First-principles data

- aqueous cleavage of the Si-N bond of Si(SiH3)(NH2)2-NHSiH3 (a cluster model of silicon-rich nitride) by acid hydrolysis with H3O⁺, associative pathway, 3 additional explicit waters, etchant concentration 1 mol/L: ωB97M-V/SMD//B3LYP-D4 (remark: this method missed its lab check; probably overstates the barrier, as another protonated group would leave first; ωB97M-V's Si-N barriers are far below those from measured etch rates) Gibbs energy barrier at 25 °C (largest rise from the reactants or any minimum reached first, even off the path) 65.7 kJ/mol, log10 of the Eyring rate per bond in s⁻¹ (25 °C, 1 mol/L of etchant) 1.3
- the aqueous cleavage of the Si-N bond of Si(CH3)(OH)2-NHSiH3 (a cluster model of SiCN) by HF, 3 further explicit waters, etchant at 1 mol/L, associative path: r2SCAN-D4/SMD//B3LYP-D4 (remark: this method missed its lab check; ωB97M-V's Si-N barriers are far below those from measured etch rates) Gibbs energy barrier at 25 °C (largest rise from the reactants or any minimum reached first) 44.9 kJ/mol, log10 of the Eyring rate per bond in s⁻¹ (25 °C, 1 mol/L of etchant) 4.9
- the aqueous cleavage of the Si-O bond of Si(OH)2F-OSi(OH)3 (a cluster model of SiO2) by NH2OH (by its O), 3 further explicit waters, etchant at 1 mol/L, associative path: r2SCAN-D4/SMD//B3LYP-D4 (remark: this method missed its lab check) Gibbs energy barrier at 25 °C (largest rise from the reactants or any minimum reached first) 74.5 kJ/mol, log10 of the Eyring rate per bond in s⁻¹ (25 °C, 1 mol/L of etchant) -0.3
- the aqueous oxidation of the Si-Ge bond of SiH2F-GeH3 (a cluster model of SiGe) by HO2⁻, 3 further explicit waters, etchant at 1 mol/L, an alternative to the lowest path found, multistep oxidation: DLPNO-CCSD(T)/CBS//B3LYP-D4 plus ωB97M-V/SMD solvation (remark: this method missed its lab check; rough, as a constrained structure stands in for a saddle; ωB97M-V's barriers for Ge and SiGe are far above those from measured etch rates) Gibbs energy barrier at 25 °C (largest rise from the reactants or any minimum reached first) 44.4 kJ/mol
- aqueous wet-etch step in which two HF together break the In-O bond of the In2O3 model In(OH)2(H2O)-OIn(OH)2(H2O), 3 more waters included explicitly, 1 mol dm⁻³ etchant with its components already associated, metal first takes up the new ligand: ωB97M-V/SMD//B3LYP-D4 (remark: this method missed its lab check; the metal has fewer neighbors than in many solids, so may react far more easily than its film; the metal may hold too few waters; ωB97M-V's barriers on metals are below measured ones; forms with a further bridge, which can be much lower, were left out) Gibbs energy barrier at 25 °C (largest rise from the reactants or any minimum reached first) 41.8 kJ/mol, log10 of the Eyring rate per bond in s⁻¹ (25 °C, 1 mol/L of preassociated etchant) 5.5
- Si–N bond cleavage by aqueous OH⁻ in the silicon nitride cluster model Si(NHSiH3)2(NH2)-NH2, associative pathway, 3 additional explicit waters, etchant concentration 1 mol/L: PBE0-D3(BJ)/SMD//B3LYP-D4 (remark: this method missed its lab check; ωB97M-V's Si-N barriers are far below those from measured etch rates) Gibbs energy barrier at 25 °C (largest rise from the reactants or any minimum reached first) 62.4 kJ/mol, log10 of the Eyring rate per bond in s⁻¹ (25 °C, 1 mol/L of etchant) 1.9
- aqueous cleavage of the Si-O bond of Si-OH at a corner of the cube Si8O12, whose other corners bear H (a cluster model of SiO2) by HF with H3O⁺, associative mechanism, not the lowest pathway located, 3 additional explicit waters, preformed etchant complex at 1 mol/L: PBE0-D3(BJ)/SMD//B3LYP-D4 (remark: this method missed its lab check) Gibbs energy barrier at 25 °C (largest rise from the reactants or any minimum reached first) 88.1 kJ/mol
- Si–Ge bond oxidation in SiH2(GeH3)-GeH3 (SiGe cluster model) by aqueous H2O2, 3 extra explicit H2O, [etchant] = 1 M, multistep oxidation pathway: ωB97M-V/SMD//B3LYP-D4 (remark: this method missed its lab check; ωB97M-V's barriers for Ge and SiGe are far above those from measured etch rates) Gibbs energy barrier at 25 °C (largest rise from the reactants or any minimum reached first) 129.0 kJ/mol, log10 of the Eyring rate per bond in s⁻¹ (25 °C, 1 mol/L of etchant) -9.8, log10 of the second-order Eyring rate constant per bond in L mol⁻¹ s⁻¹ (25 °C, dilute limit) -9.8
- the aqueous cleavage of the Si-Si bond of Si(SiH3)F2-SiH3 (a cluster model of silicon) by NH3, 3 further explicit waters, etchant at 1 mol/L, associative path: DLPNO-CCSD(T)/CBS//B3LYP-D4 plus ωB97M-V/SMD solvation (remark: this method missed its lab check) Gibbs energy barrier at 25 °C (largest rise from the reactants or any minimum reached first, even off the path) 109.7 kJ/mol, log10 of the Eyring rate per bond in s⁻¹ (25 °C, 1 mol/L of etchant) -6.4
- Si-O bond-breaking step in wet etching of SiO2 (modeled by the Si(OH)3-OSiH3 cluster) by liquid water, 1 further explicit water, in pure water, associative path: PBE0-D3(BJ)/SMD//B3LYP-D4 (remark: this method missed its lab check) Gibbs energy barrier at 25 °C (largest rise from the reactants or any minimum reached first) 109.2 kJ/mol, log10 of the Eyring rate per bond in s⁻¹ (25 °C, in pure water) -6.3
- the aqueous cleavage of the B-O bond of B(OH)2-OSi(OH)3 (a cluster model of borosilicate glass) by acid hydrolysis with H3O⁺, no further explicit waters, etchant at 1 mol/L, associative path: PBE0-D3(BJ)/SMD//B3LYP-D4 (remark: this method missed its lab check; with so few waters the separated reactants lie too high, so the etchant seems too reactive) Gibbs energy barrier at 25 °C (largest rise from the reactants or any minimum reached first) 87.2 kJ/mol, log10 of the Eyring rate per bond in s⁻¹ (25 °C, 1 mol/L of etchant) -2.5
- aqueous cleavage of the Ge-S bond of Ge(OH)3-SGeH3 (a cluster model of sulfur-passivated germanium) by acid hydrolysis with H3O⁺, associative pathway, 3 additional explicit waters, etchant concentration 1 mol/L: ωB97M-V/C-PCM//B3LYP-D4 (remark: this method missed its lab check; probably too high, as the hydronium must stay beside the bond) Gibbs energy barrier at 25 °C (largest rise from the reactants or any minimum reached first) 104.2 kJ/mol, log10 of the Eyring rate per bond in s⁻¹ (25 °C, 1 mol/L of etchant) -5.5
- oxidation of the Si–Si bond in the silicon cluster model Si(OH)3-SiH3 by HO2⁻ in aqueous solution, 3 extra explicit H2O, [etchant] = 1 M, multistep oxidation pathway: ωB97M-V/C-PCM//B3LYP-D4 (remark: this method missed its lab check) Gibbs energy barrier at 25 °C (largest rise from the reactants or any minimum reached first) 27.4 kJ/mol, log10 of the Eyring rate per bond in s⁻¹ (25 °C, 1 mol/L of etchant) 8.0
- aqueous-phase reaction in which the HO2⁻ anion oxidizes the Si-H bond of a Si(SiH3)3-H cluster used to model silicon, 3 extra explicit H2O, [etchant] = 1 M, multistep oxidation pathway: ωB97M-V/SMD//B3LYP-D4 (remark: this method missed its lab check; probably too high, as this functional overestimates saddles with a long O-O bond) Gibbs energy barrier at 25 °C (largest rise from the reactants or any minimum reached first) 91.0 kJ/mol, log10 of the Eyring rate per bond in s⁻¹ (25 °C, 1 mol/L of etchant) -3.1, log10 of the second-order Eyring rate constant per bond in L mol⁻¹ s⁻¹ (25 °C, dilute limit) -3.1
- oxidation of the Si–Si bond in the silicon cluster model Si(SiH3)(OH)2-SiH3 by HO2⁻ in aqueous solution, 3 extra explicit H2O, [etchant] = 1 M, multistep oxidation pathway: r2SCAN-D4/SMD//B3LYP-D4 (remark: this method missed its lab check) Gibbs energy barrier at 25 °C (largest rise from the reactants or any minimum reached first) 34.3 kJ/mol, log10 of the Eyring rate per bond in s⁻¹ (25 °C, 1 mol/L of etchant) 6.8
- HF-mediated Ga–P bond scission in the GaP model cluster Ga(OH)2(H2O)-PH2 in water, 3 additional explicit H₂O, etchant at 1 mol L⁻¹, path starting with binding of the new group at the metal center: ωB97M-V/SMD//B3LYP-D4 (remark: this method missed its lab check; the metal has fewer neighbors than in many solids, so may react far more easily than its film; the metal may hold too few waters; ωB97M-V's barriers on metals are below measured ones) Gibbs energy barrier at 25 °C (largest rise from the reactants or any minimum reached first) 75.8 kJ/mol, log10 of the Eyring rate per bond in s⁻¹ (25 °C, 1 mol/L of etchant) -0.5
- the aqueous cleavage of the Si-O bond of Si(CH(CH3)2)(OH)2-OSiH3 (a cluster model of a low-k film or a silane's monolayer) by OH⁻, 3 further explicit waters, etchant at 1 mol/L, associative path: PBE0-D3(BJ)/SMD//B3LYP-D4 (remark: this method missed its lab check) Gibbs energy barrier at 25 °C (largest rise from the reactants or any minimum reached first) 64.4 kJ/mol, log10 of the Eyring rate per bond in s⁻¹ (25 °C, 1 mol/L of etchant) 1.5
- aqueous oxidation of the Si-Si bond of SiH2(OH)-SiH2CH3 (a cluster model of carbon-doped silicon) by HO2⁻, 3 extra explicit H2O, [etchant] = 1 M, multistep oxidation pathway: ωB97M-V/SMD//B3LYP-D4 (remark: this method missed its lab check) Gibbs energy barrier at 25 °C (largest rise from the reactants or any minimum reached first) 35.7 kJ/mol, log10 of the Eyring rate per bond in s⁻¹ (25 °C, 1 mol/L of etchant) 6.5, log10 of the second-order Eyring rate constant per bond in L mol⁻¹ s⁻¹ (25 °C, dilute limit) 7.9
- Ge-Si bond-breaking step in wet etching of SiGe (modeled by the GeH(SiH3)F-SiH3 cluster) by liquid water, associative reaction in pure water with 3 more waters included explicitly: r2SCAN-D4/SMD//B3LYP-D4 (remark: this method missed its lab check; ωB97M-V's barriers for Ge and SiGe are far above those from measured etch rates) Gibbs energy barrier at 25 °C (largest rise from the reactants or any minimum reached first) 150.4 kJ/mol, log10 of the Eyring rate per bond in s⁻¹ (25 °C, in pure water) -13.6
- SiO2 etching by aqueous OH⁻ plus N(CH3)4⁺ (cluster SiF3-OSi(OH)3, Si-O bond broken), extra explicit H2O: 3, etchant: 1 mol/L, preassociated, mechanism: associative: PBE0-D3(BJ)/SMD//B3LYP-D4 (remark: this method missed its lab check) Gibbs energy barrier at 25 °C (largest rise from the reactants or any minimum reached first) 67.5 kJ/mol, log10 of the Eyring rate per bond in s⁻¹ (25 °C, 1 mol/L of preassociated etchant) 1.0
- the aqueous cleavage of the Si-Si bond of SiH2(OH)-SiH2CH3 (a cluster model of carbon-doped silicon) by OH⁻, 3 further explicit waters, etchant at 1 mol/L, an alternative to the lowest path found, associative path: PBE0-D3(BJ)/SMD//B3LYP-D4 (remark: this method missed its lab check) Gibbs energy barrier at 25 °C (largest rise from the reactants or any minimum reached first) 67.8 kJ/mol
- aqueous-phase Al–O bond scission by HF + H3O⁺ in the Al2O3 model cluster AlF2(H2O)-OAl(OH)2(H2O), 3 more waters included explicitly, 1 mol dm⁻³ etchant with its components already associated, metal first takes up the new ligand: PBE0-D3(BJ)/SMD//B3LYP-D4 (remark: this method missed its lab check; the metal has fewer neighbors than in many solids, so may react far more easily than its film; the metal may hold too few waters; ωB97M-V's barriers on metals are below measured ones; forms with a further bridge, which can be much lower, were left out) Gibbs energy barrier at 25 °C (largest rise from the reactants or any minimum reached first) 38.2 kJ/mol, log10 of the Eyring rate per bond in s⁻¹ (25 °C, 1 mol/L of preassociated etchant) 6.1
- the aqueous cleavage of the Si-O bond of SiF2-O in the ring SiF2O(SiH2O)2 (a cluster model of strained SiO2) by water, 3 further explicit waters, in pure water, associative path: ωB97M-V/C-PCM//B3LYP-D4 (remark: this method missed its lab check) Gibbs energy barrier at 25 °C (largest rise from the reactants or any minimum reached first) 45.5 kJ/mol, log10 of the Eyring rate per bond in s⁻¹ (25 °C, in pure water) 4.8
- solution-phase Ge–H scission by HF (germanium model cluster GeH(GeH3)2–H, water as solvent), extra explicit H2O: 6, etchant: 1 mol/L, pathway: direct, no adduct: PBE0-D3(BJ)/SMD//B3LYP-D4 (remark: this method missed its lab check; ωB97M-V's barriers for Ge and SiGe are far above those from measured etch rates) Gibbs energy barrier at 25 °C (largest rise from the reactants or any minimum reached first) 134.3 kJ/mol, log10 of the Eyring rate per bond in s⁻¹ (25 °C, 1 mol/L of etchant) -10.7